Relaxed structures from a DFT study of Sb on Ge's site at the 90° Shockley partial in Ge (Fd-3m)

They can include metastable forms and reference structures, such as a clean host or a free molecule. Learned potentials proposed many of the starting structures, and made any amorphous part.

The defect in the dipole's cell (Ge575Sb, charge +1), relaxed in r2SCAN:
576
Lattice="19.6666 -19.7399 -0.006 21.9507 19.7399 -0.0039 0 0 16.0607" pbc="T T T"
Ge 24.108 -13.557 0.04
Ge 19.504 -12.732 0.039
Ge 26.374 -12.688 0.027
Ge 12.458 -10.272 0.039
Ge 19.467 -10.271 -0.006
Ge 14.799 -9.443 0.001
Ge 27.41 9.464 -0.002
Ge 22.742 10.286 -0.006
Ge 29.747 10.305 0.041
Ge 15.838 12.699 0.032
Ge 22.711 12.747 0.04
Ge 18.105 13.565 0.043
Ge 25.022 13.57 0.05
Ge 21.942 -16.854 0.103
Ge 17.312 -16.015 0.101
Ge 17.193 -13.554 0.053
Ge 7.797 -6.934 0.059
Ge 10.131 -6.034 0.052
Ge 10.119 -3.512 0.073
Ge 33.17 -3.03 0.114
Ge 5.276 -2.866 0.117
Ge 36.962 2.876 0.128
Ge 9.04 3.031 0.115
Ge 32.077 3.534 0.108
Ge 4.543 3.731 0.102
Ge 32.085 6.059 0.055
Ge 34.415 6.964 0.059
Ge 18.009 16.016 0.103
Ge 24.921 16.031 0.096
Ge 20.277 16.864 0.106
Ge 39.636 -0.415 0.199
Ge 2.588 0.425 0.205
Ge 4.942 -0.406 0.271
Ge 37.282 0.415 0.271
Ge 9.486 0.653 0.549
Ge 32.719 -0.657 0.564
Ge 30.34 -0.663 1.489
Ge 11.861 0.669 1.491
Ge 16.443 -0.413 1.761
Ge 23.393 -0.405 1.821
Ge 18.803 0.415 1.824
Ge 25.753 0.424 1.76
Ge 29.776 -10.225 1.933
Ge 32.088 -7.092 1.929
Ge 25.228 -6.988 1.937
Ge 20.665 -6.161 1.94
Ge 27.529 -6.186 1.913
Ge 20.773 -3.699 1.897
Ge 27.585 -3.747 1.873
Ge 13.728 -3.626 1.898
Ge 29.898 -3.044 1.859
Ge 16.131 -2.862 1.891
Ge 23.106 -2.857 1.885
Ge 19.092 2.867 1.887
Ge 26.067 2.872 1.887
Ge 12.305 3.05 1.862
Ge 28.471 3.642 1.897
Ge 21.423 3.711 1.898
Ge 14.618 3.756 1.874
Ge 14.677 6.195 1.916
Ge 21.538 6.173 1.94
Ge 16.977 6.999 1.939
Ge 10.121 7.102 1.935
Ge 12.433 10.234 1.939
Ge 22.96 -12.729 2.041
Ge 15.975 -10.267 2.012
Ge 22.919 -10.274 1.993
Ge 18.304 -9.451 1.996
Ge 11.289 -9.415 2.046
Ge 25.21 -9.432 1.979
Ge 18.335 -6.986 1.952
Ge 11.304 -6.906 2.047
Ge 34.36 -6.251 2.041
Ge 13.663 -6.111 1.96
Ge 28.542 6.127 1.956
Ge 7.851 6.258 2.046
Ge 30.901 6.927 2.045
Ge 23.867 7.001 1.951
Ge 16.999 9.443 1.982
Ge 30.92 9.438 2.042
Ge 23.904 9.466 1.996
Ge 19.29 10.285 1.995
Ge 26.233 10.285 2.01
Ge 19.254 12.74 2.044
Ge 18.494 -16.847 2.116
Ge 20.782 -16.015 2.103
Ge 13.678 -13.583 2.073
Ge 20.668 -13.559 2.053
Ge 16.003 -12.74 2.053
Ge 6.585 -6.139 2.072
Ge 34.302 -3.821 2.108
Ge 6.507 -3.665 2.111
Ge 36.523 -2.889 2.113
Ge 8.825 -2.765 2.121
Ge 33.392 2.774 2.134
Ge 5.691 2.898 2.12
Ge 35.71 3.683 2.108
Ge 7.911 3.827 2.111
Ge 26.212 12.758 2.051
Ge 21.546 13.571 2.053
Ge 21.44 16.028 2.105
Ge 23.73 16.859 2.112
Ge 1.476 -0.417 2.207
Ge 40.746 0.429 2.2
Ge 36.166 -0.437 2.299
Ge 6.051 0.446 2.302
Ge 8.431 -0.322 2.486
Ge 33.784 0.33 2.488
Ge 12.926 -0.309 3.573
Ge 29.274 0.319 3.569
Ge 26.875 -0.417 3.741
Ge 15.324 0.427 3.744
Ge 19.922 -0.418 3.836
Ge 22.274 0.429 3.835
Ge 28.63 -9.444 3.943
Ge 28.631 -7.026 3.925
Ge 30.946 -6.326 3.924
Ge 24.116 -6.146 3.939
Ge 30.95 -3.924 3.891
Ge 17.28 -3.696 3.904
Ge 24.216 -3.688 3.896
Ge 19.64 -2.872 3.9
Ge 26.535 -2.863 3.871
Ge 12.558 -2.759 3.897
Ge 29.647 2.768 3.891
Ge 15.665 2.872 3.874
Ge 22.559 2.883 3.899
Ge 17.982 3.699 3.897
Ge 24.919 3.71 3.9
Ge 11.257 3.934 3.895
Ge 18.088 6.157 3.941
Ge 11.262 6.335 3.93
Ge 13.577 7.035 3.929
Ge 13.579 9.454 3.948
Ge 26.374 -12.688 4.042
Ge 19.466 -10.272 4.009
Ge 26.34 -10.254 3.991
Ge 14.797 -9.444 4.015
Ge 21.777 -9.444 3.995
Ge 14.826 -6.96 3.971
Ge 21.805 -6.984 3.952
Ge 17.179 -6.162 3.954
Ge 25.025 6.176 3.952
Ge 20.398 6.997 3.952
Ge 27.378 6.977 3.967
Ge 20.432 9.457 3.997
Ge 27.412 9.462 4.012
Ge 15.869 10.263 3.995
Ge 22.742 10.286 4.008
Ge 29.751 10.296 4.048
Ge 15.839 12.696 4.048
Ge 21.945 -16.854 4.118
Ge 17.298 -16.017 4.111
Ge 17.192 -13.556 4.066
Ge 24.108 -13.557 4.055
Ge 19.503 -12.733 4.054
Ge 12.458 -10.276 4.051
Ge 7.799 -6.939 4.072
Ge 10.13 -6.036 4.066
Ge 10.119 -3.513 4.088
Ge 33.169 -3.022 4.125
Ge 5.275 -2.865 4.132
Ge 36.943 2.878 4.127
Ge 9.039 3.03 4.131
Ge 32.085 3.531 4.085
Ge 4.545 3.731 4.117
Ge 32.08 6.054 4.062
Ge 34.411 6.959 4.067
Ge 22.711 12.747 4.054
Ge 18.105 13.567 4.057
Ge 25.022 13.57 4.064
Ge 18.006 16.02 4.115
Ge 24.921 16.031 4.111
Ge 20.274 16.865 4.121
Ge 39.631 -0.414 4.213
Ge 2.588 0.425 4.22
Ge 4.942 -0.406 4.286
Ge 37.277 0.418 4.281
Ge 32.723 -0.645 4.562
Ge 9.486 0.653 4.564
Ge 30.345 -0.662 5.498
Ge 11.861 0.669 5.506
Ge 16.443 -0.413 5.776
Ge 23.393 -0.405 5.835
Ge 18.802 0.415 5.837
Ge 25.753 0.424 5.771
Ge 29.776 -10.225 5.948
Ge 32.088 -7.092 5.943
Ge 27.529 -6.185 5.928
Ge 20.773 -3.699 5.912
Ge 27.585 -3.746 5.886
Ge 13.729 -3.626 5.913
Ge 29.899 -3.042 5.873
Ge 16.131 -2.862 5.905
Ge 23.106 -2.857 5.899
Ge 19.092 2.867 5.899
Ge 26.067 2.872 5.9
Ge 12.305 3.05 5.877
Ge 28.471 3.642 5.901
Ge 21.423 3.711 5.908
Ge 14.618 3.756 5.89
Ge 14.677 6.195 5.932
Ge 10.121 7.101 5.95
Ge 15.975 -10.267 6.026
Ge 22.919 -10.274 6.008
Ge 18.304 -9.451 6.011
Ge 25.21 -9.432 5.994
Ge 18.335 -6.986 5.966
Ge 25.228 -6.988 5.952
Ge 20.665 -6.161 5.955
Ge 13.664 -6.111 5.974
Ge 28.542 6.127 5.968
Ge 21.538 6.173 5.954
Ge 16.977 6.999 5.955
Ge 23.867 7.001 5.963
Ge 16.999 9.443 5.998
Ge 23.904 9.466 6.01
Ge 12.433 10.235 5.954
Ge 19.29 10.285 6.009
Ge 26.233 10.286 6.022
Ge 18.492 -16.847 6.124
Ge 20.78 -16.015 6.115
Ge 13.677 -13.582 6.081
Ge 20.668 -13.559 6.067
Ge 16.002 -12.74 6.066
Ge 22.96 -12.729 6.056
Ge 11.289 -9.416 6.058
Ge 11.304 -6.906 6.061
Ge 34.36 -6.25 6.054
Ge 6.585 -6.139 6.083
Ge 34.301 -3.819 6.117
Ge 6.507 -3.665 6.125
Ge 36.523 -2.889 6.128
Ge 8.826 -2.764 6.135
Ge 33.391 2.774 6.117
Ge 5.691 2.898 6.136
Ge 35.709 3.683 6.117
Ge 7.912 3.827 6.127
Ge 7.851 6.258 6.062
Ge 30.9 6.928 6.051
Ge 30.92 9.439 6.055
Ge 19.254 12.74 6.058
Ge 26.211 12.758 6.065
Ge 21.546 13.572 6.068
Ge 21.44 16.028 6.119
Ge 23.73 16.859 6.127
Ge 1.476 -0.417 6.221
Ge 40.746 0.429 6.212
Ge 36.166 -0.436 6.311
Ge 6.051 0.446 6.317
Ge 8.431 -0.322 6.502
Ge 33.785 0.332 6.495
Ge 12.926 -0.309 7.588
Ge 29.269 0.312 7.577
Ge 26.87 -0.42 7.753
Ge 15.324 0.427 7.759
Ge 22.272 0.428 7.848
Ge 28.63 -7.027 7.94
Ge 30.945 -6.328 7.939
Ge 30.949 -3.928 7.904
Ge 17.28 -3.696 7.919
Ge 24.215 -3.689 7.911
Ge 19.64 -2.873 7.915
Ge 26.534 -2.865 7.885
Ge 12.559 -2.758 7.912
Ge 19.92 -0.418 7.851
Ge 29.64 2.761 7.896
Ge 15.666 2.872 7.889
Ge 22.551 2.883 7.911
Ge 17.984 3.698 7.912
Ge 24.906 3.712 7.905
Ge 11.258 3.934 7.91
Ge 11.262 6.335 7.946
Ge 13.576 7.036 7.944
Ge 19.467 -10.271 8.023
Ge 26.34 -10.255 8.006
Ge 14.799 -9.443 8.029
Ge 21.777 -9.444 8.01
Ge 28.629 -9.445 7.958
Ge 14.826 -6.959 7.986
Ge 21.805 -6.985 7.967
Ge 17.18 -6.162 7.969
Ge 24.115 -6.147 7.954
Ge 18.089 6.157 7.957
Ge 25.021 6.178 7.965
Ge 20.398 6.997 7.967
Ge 27.374 6.981 7.975
Ge 13.579 9.455 7.963
Ge 20.432 9.457 8.011
Ge 27.41 9.465 8.025
Ge 15.869 10.265 8.011
Ge 22.743 10.286 8.023
Ge 21.942 -16.854 8.132
Ge 17.307 -16.015 8.122
Ge 17.193 -13.555 8.078
Ge 24.107 -13.557 8.07
Ge 19.504 -12.733 8.068
Ge 26.374 -12.688 8.057
Ge 12.459 -10.272 8.064
Ge 7.797 -6.933 8.085
Ge 10.131 -6.034 8.08
Ge 10.119 -3.512 8.103
Ge 33.169 -3.029 8.136
Ge 5.275 -2.866 8.147
Ge 36.956 2.877 8.128
Ge 9.04 3.031 8.146
Ge 32.078 3.536 8.062
Ge 4.543 3.73 8.132
Ge 32.084 6.06 8.067
Ge 34.415 6.964 8.075
Ge 29.747 10.305 8.055
Ge 15.838 12.699 8.063
Ge 22.711 12.747 8.069
Ge 18.105 13.566 8.072
Ge 25.022 13.57 8.079
Ge 18.008 16.018 8.128
Ge 24.92 16.031 8.126
Ge 20.276 16.864 8.135
Ge 39.635 -0.415 8.227
Ge 2.587 0.425 8.235
Ge 4.942 -0.406 8.301
Ge 37.281 0.417 8.291
Ge 32.721 -0.653 8.566
Ge 9.486 0.653 8.58
Ge 30.341 -0.668 9.503
Ge 11.861 0.669 9.521
Ge 16.443 -0.412 9.791
Ge 23.387 -0.407 9.85
Ge 25.746 0.42 9.783
Ge 27.529 -6.187 9.943
Ge 20.771 -3.699 9.927
Ge 27.584 -3.748 9.901
Ge 13.729 -3.624 9.928
Ge 29.899 -3.048 9.888
Ge 16.131 -2.861 9.92
Ge 23.103 -2.859 9.914
Ge 18.803 0.415 9.853
Ge 19.093 2.867 9.915
Ge 26.041 2.871 9.907
Ge 12.306 3.05 9.892
Ge 21.424 3.711 9.925
Ge 28.434 3.653 9.88
Ge 14.618 3.756 9.905
Ge 14.677 6.195 9.947
Ge 15.976 -10.264 10.041
Ge 22.919 -10.274 10.023
Ge 29.776 -10.224 9.964
Ge 18.306 -9.45 10.026
Ge 25.21 -9.433 10.009
Ge 32.088 -7.09 9.959
Ge 18.335 -6.985 9.981
Ge 25.228 -6.989 9.967
Ge 20.665 -6.161 9.97
Ge 13.665 -6.109 9.989
Ge 33.464 2.724 10.021
Ge 28.529 6.136 9.984
Ge 21.537 6.173 9.969
Ge 16.977 6.999 9.97
Ge 23.866 7.001 9.978
Ge 30.884 6.952 10.037
Ge 10.121 7.102 9.965
Ge 16.999 9.443 10.013
Ge 23.904 9.466 10.025
Ge 12.433 10.235 9.969
Ge 19.29 10.285 10.024
Ge 26.233 10.286 10.038
Ge 18.49 -16.848 10.14
Ge 20.779 -16.016 10.132
Ge 13.681 -13.573 10.089
Ge 20.668 -13.56 10.082
Ge 16.009 -12.738 10.081
Ge 22.96 -12.729 10.071
Ge 11.291 -9.411 10.071
Ge 11.304 -6.902 10.075
Ge 34.359 -6.247 10.07
Ge 6.585 -6.14 10.1
Ge 34.301 -3.815 10.134
Ge 6.507 -3.665 10.14
Ge 36.528 -2.896 10.141
Ge 35.748 3.693 10.127
Ge 7.911 3.827 10.142
Ge 7.851 6.258 10.077
Ge 30.915 9.459 10.065
Ge 19.254 12.74 10.073
Ge 26.211 12.759 10.08
Ge 21.546 13.571 10.083
Ge 21.441 16.027 10.134
Ge 23.731 16.858 10.142
Ge 8.826 -2.765 10.15
Ge 1.476 -0.417 10.236
Ge 40.745 0.428 10.228
Ge 5.69 2.898 10.151
Ge 36.182 -0.445 10.323
Ge 6.051 0.446 10.332
Ge 8.431 -0.322 10.517
Ge 33.797 0.294 10.505
Ge 12.926 -0.309 11.603
Ge 29.248 0.264 11.591
Ge 26.846 -0.433 11.771
Ge 15.324 0.427 11.774
Ge 30.952 -3.922 11.922
Ge 17.281 -3.694 11.934
Ge 24.209 -3.694 11.926
Ge 19.64 -2.872 11.931
Ge 26.526 -2.876 11.902
Ge 12.558 -2.758 11.928
Ge 19.921 -0.417 11.867
Ge 22.273 0.428 11.866
Ge 29.456 2.718 11.913
Ge 15.667 2.873 11.904
Ge 22.554 2.883 11.929
Ge 17.984 3.698 11.927
Ge 24.911 3.712 11.931
Ge 11.257 3.934 11.925
Ge 19.465 -10.272 12.039
Ge 26.341 -10.254 12.022
Ge 14.807 -9.434 12.045
Ge 21.776 -9.446 12.026
Ge 28.631 -9.443 11.974
Ge 14.829 -6.952 12.002
Ge 21.803 -6.987 11.983
Ge 28.631 -7.024 11.955
Ge 30.948 -6.324 11.955
Ge 17.182 -6.159 11.984
Ge 24.113 -6.151 11.97
Ge 18.089 6.157 11.972
Ge 25.019 6.177 11.982
Ge 11.262 6.335 11.96
Ge 13.577 7.036 11.959
Ge 20.399 6.997 11.982
Ge 27.37 6.983 11.997
Ge 13.579 9.455 11.979
Ge 20.432 9.456 12.027
Ge 27.409 9.467 12.042
Ge 15.869 10.265 12.025
Ge 22.742 10.286 12.039
Ge 21.942 -16.854 12.148
Ge 17.305 -16.016 12.141
Ge 17.192 -13.556 12.096
Ge 24.108 -13.557 12.085
Ge 19.504 -12.734 12.084
Ge 26.374 -12.688 12.073
Ge 12.465 -10.253 12.082
Ge 7.798 -6.936 12.102
Ge 10.131 -6.035 12.097
Ge 10.119 -3.513 12.118
Sb 32.071 3.517 12.129
Ge 4.543 3.731 12.147
Ge 32.078 6.216 12.088
Ge 34.45 6.986 12.097
Ge 29.747 10.3 12.078
Ge 15.838 12.699 12.078
Ge 22.711 12.747 12.085
Ge 18.106 13.564 12.087
Ge 25.022 13.57 12.095
Ge 18.009 16.015 12.145
Ge 24.921 16.031 12.141
Ge 33.171 -3.016 12.154
Ge 5.276 -2.866 12.162
Ge 39.636 -0.416 12.243
Ge 36.954 2.869 12.155
Ge 9.039 3.031 12.161
Ge 20.277 16.863 12.151
Ge 4.942 -0.407 12.316
Ge 2.588 0.425 12.25
Ge 37.28 0.41 12.311
Ge 32.717 -0.634 12.595
Ge 9.486 0.653 12.595
Ge 30.339 -0.659 13.538
Ge 11.861 0.669 13.536
Ge 16.443 -0.412 13.807
Ge 25.747 0.42 13.808
Ge 20.771 -3.699 13.943
Ge 27.585 -3.746 13.918
Ge 13.729 -3.624 13.944
Ge 29.901 -3.043 13.905
Ge 16.131 -2.861 13.936
Ge 23.103 -2.859 13.931
Ge 23.387 -0.407 13.868
Ge 18.803 0.415 13.869
Ge 19.093 2.867 13.931
Ge 26.042 2.871 13.94
Ge 12.306 3.05 13.907
Ge 21.425 3.711 13.942
Ge 14.618 3.756 13.92
Ge 22.919 -10.274 14.039
Ge 29.776 -10.224 13.979
Ge 18.306 -9.449 14.042
Ge 25.21 -9.433 14.025
Ge 32.088 -7.09 13.974
Ge 18.335 -6.985 13.997
Ge 25.228 -6.988 13.983
Ge 20.665 -6.161 13.986
Ge 27.529 -6.186 13.959
Ge 13.664 -6.109 14.005
Ge 28.436 3.649 13.973
Ge 28.53 6.135 14
Ge 14.677 6.195 13.962
Ge 21.537 6.173 13.985
Ge 16.977 6.999 13.985
Ge 23.866 7.001 13.996
Ge 10.121 7.102 13.98
Ge 16.999 9.443 14.028
Ge 23.904 9.466 14.041
Ge 12.433 10.235 13.984
Ge 19.29 10.285 14.04
Ge 20.779 -16.016 14.147
Ge 13.682 -13.572 14.125
Ge 20.668 -13.559 14.098
Ge 16.009 -12.737 14.098
Ge 22.96 -12.729 14.086
Ge 15.976 -10.264 14.059
Ge 11.291 -9.412 14.094
Ge 11.304 -6.902 14.093
Ge 34.359 -6.247 14.084
Ge 6.585 -6.14 14.116
Ge 7.851 6.258 14.092
Ge 30.884 6.95 14.119
Ge 30.915 9.458 14.094
Ge 26.233 10.286 14.056
Ge 19.254 12.74 14.089
Ge 26.211 12.758 14.097
Ge 21.546 13.571 14.099
Ge 18.491 -16.848 14.158
Ge 34.302 -3.814 14.151
Ge 6.507 -3.666 14.156
Ge 36.53 -2.898 14.159
Ge 8.826 -2.765 14.166
Ge 40.746 0.428 14.245
Ge 5.69 2.898 14.166
Ge 35.762 3.695 14.161
Ge 7.911 3.827 14.157
Ge 21.441 16.027 14.15
Ge 23.731 16.858 14.158
Ge 1.476 -0.418 14.252
Ge 36.184 -0.449 14.347
Ge 6.051 0.446 14.347
Ge 33.484 2.732 14.309
Ge 8.431 -0.322 14.532
Ge 33.799 0.281 14.55
Ge 12.926 -0.309 15.619
Ge 29.269 0.313 15.618
Ge 26.869 -0.419 15.789
Ge 15.324 0.427 15.79
Ge 30.949 -3.927 15.938
Ge 17.28 -3.696 15.95
Ge 24.215 -3.688 15.942
Ge 19.64 -2.872 15.946
Ge 26.534 -2.865 15.917
Ge 12.559 -2.758 15.943
Ge 19.921 -0.418 15.883
Ge 22.272 0.428 15.883
Ge 29.64 2.76 15.945
Ge 15.666 2.872 15.919
Ge 22.551 2.883 15.948
Ge 17.984 3.698 15.943
Ge 11.257 3.934 15.94
Ge 26.34 -10.255 16.037
Ge 21.777 -9.444 16.041
Ge 28.63 -9.445 15.989
Ge 14.826 -6.959 16.017
Ge 21.805 -6.984 15.998
Ge 28.63 -7.026 15.971
Ge 30.945 -6.328 15.97
Ge 17.18 -6.162 16
Ge 24.116 -6.147 15.985
Ge 24.907 3.712 15.956
Ge 18.089 6.157 15.987
Ge 25.021 6.178 15.999
Ge 11.262 6.335 15.976
Ge 13.576 7.036 15.974
Ge 20.398 6.997 15.998
Ge 27.374 6.98 16.019
Ge 13.579 9.455 15.994
Ge 20.432 9.457 16.042
Ge 15.869 10.265 16.04
